DFT results

strained cells' stresses (r2SCAN) predicts that Ag2ZnIn2S5 in Cm, #8 has an AMSET input longitudinal modulus of 85 GPa.
r2SCAN gives Zn2InSbO6 in R3, #146 an electronic part of the relative permittivity at the r²SCAN level of 4.30.